DFT results

r²SCAN+rVV10 predicts that BaY2Hf4Se12 (space group P-31m) (element: Se) has a formation energy of a surface Se vacancy of 4.17 eV.
r²SCAN+rVV10 predicts that InGeSe3 (space group P-31m) has a formation energy of a surface Se vacancy of 1.38 eV.
r²SCAN+rVV10 predicts that the calcium yttrium hafnium selenide CaY2HfSe6 (space group C2/m, no. 12) (element: Se) has a formation energy of a surface Se vacancy of 4.24 eV.